Calculated properties

Compound  Symmetry  Case  Theory  Remark  Result
beta-Si3N4  -  iron in an interstitial position, total magnetic moment 2 μB for q = 0 and 3 μB for q = -1, metastable configuration at q = -1  DD-r2SCAN  such values missed their lab check  lattice relaxation energy in charge state 0, starting from the relaxed structure of charge state -1 1.67 eV; electron–phonon coupling strength (Huang–Rhys factor) in charge state 0, from the geometry of charge state -1 32; 1D effective phonon energy ħΩ, charge 0, 0/-1 CCD 48 meV; lattice relaxation energy in charge state -1, starting from the relaxed structure of charge state 0 1.27 eV; electron–phonon coupling strength (Huang–Rhys factor) in charge state -1, from the geometry of charge state 0 24; 1D effective phonon energy ħΩ, charge -1, 0/-1 CCD 48 meV
zinc-blende GaSb  F-43m  carbon in an interstitial position  DD-RSH-CAM  an unsure finite-size correction; a lower state may be missing; not converged with the cell's size; unreliable, as a larger cell changes the relaxation energy greatly; this method missed its lab check on levels  E_rel (h⁺ capture at q = -1) 0.81 eV; mean phonon energy ħω for hole capture at q = -1 16 meV
ferroelectric orthorhombic HfO2  -  tantalum-for-hafnium substitution, total magnetic moment 1 μB for q = -4 and 0 μB for q = -5  HISS  an unsure charge correction; such values missed their lab check  lattice relaxation energy in charge state -4, starting from the relaxed structure of charge state -5 0.83 eV; electron–phonon coupling strength (Huang–Rhys factor) in charge state -4, from the geometry of charge state -5 25; 1D effective phonon energy ħΩ, charge -4, -4/-5 CCD 24 meV; lattice relaxation energy in charge state -5, starting from the relaxed structure of charge state -4 0.80 eV; electron–phonon coupling strength (Huang–Rhys factor) in charge state -5, from the geometry of charge state -4 23; 1D effective phonon energy ħΩ, charge -5, -4/-5 CCD 26 meV
4H-SiC  P63mc  interstitial H next to interstitial N, net spin 1 μB at charge +1 and 0 μB at charge 0  HISS  such values missed their lab check  lattice relaxation energy in charge state +1, starting from the relaxed structure of charge state 0 0.55 eV; electron–phonon coupling strength (Huang–Rhys factor) in charge state +1, from the geometry of charge state 0 6.2; 1D effective phonon energy ħΩ, charge +1, +1/0 CCD 85 meV; lattice relaxation energy in charge state 0, starting from the relaxed structure of charge state +1 0.57 eV; electron–phonon coupling strength (Huang–Rhys factor) in charge state 0, from the geometry of charge state +1 6.1; 1D effective phonon energy ħΩ, charge 0, +1/0 CCD 90 meV
wurtzite GaN  -  vacancy–calcium defect pair (V_N–Ca_Ga), total magnetic moment 1 μB for q = +1 and 0 μB for q = 0  HISS  such values missed their lab check  lattice relaxation energy in charge state +1, starting from the relaxed structure of charge state 0 0.99 eV; electron–phonon coupling strength (Huang–Rhys factor) in charge state +1, from the geometry of charge state 0 42; 1D effective phonon energy ħΩ, charge +1, +1/0 CCD 21 meV; lattice relaxation energy in charge state 0, starting from the relaxed structure of charge state +1 1.04 eV; electron–phonon coupling strength (Huang–Rhys factor) in charge state 0, from the geometry of charge state +1 40; 1D effective phonon energy ħΩ, charge 0, +1/0 CCD 24 meV
monoclinic Ga2O3  -  vacancy–vacancy defect pair (V_O–V_O), on O bonded to 3 Ga at 1.91 Å on average and O bonded to 3 Ga at 1.87 Å on average, magnetization 0 μB per cell at charge +2 and 1 μB per cell at charge +1  HISS  one charge is never the lowest (negative U); such values missed their lab check  lattice relaxation energy in charge state +2, starting from the relaxed structure of charge state +1 1.35 eV; electron–phonon coupling strength (Huang–Rhys factor) in charge state +2, from the geometry of charge state +1 59; 1D effective phonon energy ħΩ, charge +2, +2/+1 CCD 19 meV; 1D effective phonon energy ħΩ, charge +1, +2/+1 CCD 20 meV
α-Al2O3  R-3c  bromine-for-oxygen substitution, total magnetic moment 0 μB for q = +5 and 1 μB for q = +4  HISS  it has rearranged away from the named sites; one charge is never the lowest (negative U); an unsure charge correction; such values missed their lab check  lattice relaxation energy in charge state +5, starting from the relaxed structure of charge state +4 2.58 eV; electron–phonon coupling strength (Huang–Rhys factor) in charge state +5, from the geometry of charge state +4 40; 1D effective phonon energy ħΩ, charge +5, +5/+4 CCD 59 meV; lattice relaxation energy in charge state +4, starting from the relaxed structure of charge state +5 2.36 eV; electron–phonon coupling strength (Huang–Rhys factor) in charge state +4, from the geometry of charge state +5 56; 1D effective phonon energy ħΩ, charge +4, +5/+4 CCD 38 meV
CuAu-type In0.5Ga0.5As  -  gallium vacancy, total magnetic moment 1 μB for q = -2 and 0 μB for q = -3  DD-r2SCAN  such values missed their lab check  lattice relaxation energy in charge state -2, starting from the relaxed structure of charge state -3 0.11 eV; electron–phonon coupling strength (Huang–Rhys factor) in charge state -2, from the geometry of charge state -3 12; 1D effective phonon energy ħΩ, charge -2, -2/-3 CCD 8 meV; lattice relaxation energy in charge state -3, starting from the relaxed structure of charge state -2 0.25 eV; electron–phonon coupling strength (Huang–Rhys factor) in charge state -3, from the geometry of charge state -2 21; 1D effective phonon energy ħΩ, charge -3, -2/-3 CCD 11 meV
wurtzite AlN  P63mc  C on N's site, net spin 2 μB at charge +1 and 1 μB at charge 0  HISS  such values missed their lab check  lattice relaxation energy in charge state +1, starting from the relaxed structure of charge state 0 0.86 eV; electron–phonon coupling strength (Huang–Rhys factor) in charge state +1, from the geometry of charge state 0 14; 1D effective phonon energy ħΩ, charge +1, +1/0 CCD 53 meV; lattice relaxation energy in charge state 0, starting from the relaxed structure of charge state +1 0.97 eV; electron–phonon coupling strength (Huang–Rhys factor) in charge state 0, from the geometry of charge state +1 14; 1D effective phonon energy ħΩ, charge 0, +1/0 CCD 61 meV
α-quartz SiO2  -  chromium-for-silicon substitution, total magnetic moment 3 μB for q = -1 and 4 μB for q = -2, metastable configuration at q = -2  DD-r2SCAN  such values missed their lab check  lattice relaxation energy in charge state -1, starting from the relaxed structure of charge state -2 1.63 eV; electron–phonon coupling strength (Huang–Rhys factor) in charge state -1, from the geometry of charge state -2 45; 1D effective phonon energy ħΩ, charge -1, -1/-2 CCD 31 meV; lattice relaxation energy in charge state -2, starting from the relaxed structure of charge state -1 1.56 eV; electron–phonon coupling strength (Huang–Rhys factor) in charge state -2, from the geometry of charge state -1 44; 1D effective phonon energy ħΩ, charge -2, -1/-2 CCD 30 meV
monoclinic ZrO2  P2_1/c  rhenium-for-zirconium substitution, total magnetic moment 3 μB for q = 0 and 2 μB for q = -1  r²SCAN  such values missed their lab check  lattice relaxation energy in charge state 0, starting from the relaxed structure of charge state -1 0.68 eV; electron–phonon coupling strength (Huang–Rhys factor) in charge state 0, from the geometry of charge state -1 12; 1D effective phonon energy ħΩ, charge 0, 0/-1 CCD 46 meV; 1D effective phonon energy ħΩ, charge -1, 0/-1 CCD 41 meV
diamond cubic Si  Fd-3m  interstitial Fe, net spin 3 μB at charge +1 and 2 μB at charge 0  HSE06  this level is far from its measurements; such values missed their lab check  lattice relaxation energy in charge state +1, starting from the relaxed structure of charge state 0 0.10 eV; electron–phonon coupling strength (Huang–Rhys factor) in charge state +1, from the geometry of charge state 0 3.9; 1D effective phonon energy ħΩ, charge +1, +1/0 CCD 26 meV; lattice relaxation energy in charge state 0, starting from the relaxed structure of charge state +1 0.10 eV; electron–phonon coupling strength (Huang–Rhys factor) in charge state 0, from the geometry of charge state +1 3.7; 1D effective phonon energy ħΩ, charge 0, +1/0 CCD 27 meV
InGaZnO4  P2/m  oxygen–hydrogen defect pair (O_i–H_i), ordered-cation model, N↑ − N↓ equivalent to 1 μB at q = 0 and 0 μB at q = -1  r²SCAN  one charge is never the lowest (negative U); such values missed their lab check  lattice relaxation energy in charge state 0, starting from the relaxed structure of charge state -1 0.52 eV; electron–phonon coupling strength (Huang–Rhys factor) in charge state 0, from the geometry of charge state -1 22; 1D effective phonon energy ħΩ, charge 0, 0/-1 CCD 14 meV; lattice relaxation energy in charge state -1, starting from the relaxed structure of charge state 0 1.18 eV; electron–phonon coupling strength (Huang–Rhys factor) in charge state -1, from the geometry of charge state 0 41; 1D effective phonon energy ħΩ, charge -1, 0/-1 CCD 25 meV
bixbyite In2O3  Ia-3  nickel-for-indium substitution, at the In site with 6 O neighbors (average distance 2.18 Å), spin moment 1 μB in the 0 charge state and 2 μB in the -1 charge state  HISS  such values missed their lab check  lattice relaxation energy in charge state 0, starting from the relaxed structure of charge state -1 1.06 eV; electron–phonon coupling strength (Huang–Rhys factor) in charge state 0, from the geometry of charge state -1 24; 1D effective phonon energy ħΩ, charge 0, 0/-1 CCD 40 meV; lattice relaxation energy in charge state -1, starting from the relaxed structure of charge state 0 1.39 eV; electron–phonon coupling strength (Huang–Rhys factor) in charge state -1, from the geometry of charge state 0 36; 1D effective phonon energy ħΩ, charge -1, 0/-1 CCD 36 meV
zinc-blende Si0.5Ge0.5  F-43m  nickel-for-silicon substitution, chemically ordered alloy, total spin moment of 1 μ_B in the +1 charge state and 2 μ_B in the 0 charge state  r²SCAN  the same atoms are lower as another defect; the spin is unsure; such values missed their lab check  lattice relaxation energy in charge state +1, starting from the relaxed structure of charge state 0 0.03 eV; electron–phonon coupling strength (Huang–Rhys factor) in charge state +1, from the geometry of charge state 0 2.6; 1D effective phonon energy ħΩ, charge +1, +1/0 CCD 10 meV; lattice relaxation energy in charge state 0, starting from the relaxed structure of charge state +1 0.03 eV; electron–phonon coupling strength (Huang–Rhys factor) in charge state 0, from the geometry of charge state +1 2.6; 1D effective phonon energy ħΩ, charge 0, +1/0 CCD 13 meV
hexagonal La2O3  P-3m1  lanthanum vacancy, total magnetic moment 1 μB for q = -2 and 0 μB for q = -3  HSE06  one charge is never the lowest (negative U); from an extrapolated curve; such values missed their lab check  lattice relaxation energy in charge state -2, starting from the relaxed structure of charge state -3 1.18 eV; electron–phonon coupling strength (Huang–Rhys factor) in charge state -2, from the geometry of charge state -3 45
HfZrO4  Pc  vacancy of Zr, net spin 0 μB at charge -2 and 1 μB at charge -3, in a metastable form at charge -2  HSE06  a lower electronic state was found; one charge is never the lowest (negative U); from an extrapolated curve; such values missed their lab check  lattice relaxation energy in charge state -3, starting from the relaxed structure of charge state -2 4.39 eV; electron–phonon coupling strength (Huang–Rhys factor) in charge state -3, from the geometry of charge state -2 140